{"formula": "reaction HCOOH* → CHOH* + O* on Ru(0001) precovered with 1.3 DMPD per nm²", "case": "1.59 nm² cell, dmpd: 2,4-dimethylpentadienyl", "xc": "optB88-vdW//rev-vdW-DF2", "remark": "the same calculation in rev-vdW-DF2 missed its lab check on clean surfaces' barriers; any barrier to entering the layer is left out", "E_a,app (from the gas-phase reactant) [eV]": -0.22}